First-principles data

Zn5Se4S(120) surface (I-4, tetragonal) by r2SCAN => ionization energy 6.02 eV
Cs2HgAsBr6(111) surface (Fm-3m, cubic) by r²SCAN+rVV10 => ionization energy 5.90 eV
SrBi2O6(0001) surface (P-31m, trigonal) by r2SCAN => ionization energy 5.60 eV
CuCd2GaS4 (Cm), (010) surface by r2SCAN => ionization energy 5.10 eV
Gd(CN2)Cl(001) surface (P21/m, monoclinic) by r2SCAN => ionization energy 7.79 eV
SrTi2O5(100) surface (Pnma, orthorhombic) by r2SCAN => ionization energy 5.57 eV
BaAl4O7(31-1) surface (C2/c, monoclinic) by r2SCAN => ionization energy 6.54 eV
Rb4CdBr6(11-20) surface (R-3c, rhombohedral) by r2SCAN => ionization energy 5.93 eV